{"compound": "sapphire (Al₂O₃)", "system": "Ge_Al-V_O complex, spin magnetic moments of 0 and 1 μB in charge states +3 and +2, respectively, metastable in charge state +2", "method": "HISS", "remark": "one charge is never the lowest (negative U); the pair isn't bound at some charges; such values missed their lab check", "emission width at 0 K (electron capture at charge +3) [eV]": 0.75, "emission width at 0 K (hole capture at charge +2) [eV]": 0.78}
{"compound": "bixbyite Y₂O₃", "system": "Sb_Y, Y site in a shell of 6 O, mean radius 2.28 Å, charge states -1 and -2 with net moments of 1 μB and 0 μB respectively", "method": "r²SCAN", "remark": "one charge is never the lowest (negative U); the host also self-traps holes; such values missed their lab check", "emission width at 0 K (hole capture at charge -2) [eV]": 0.45}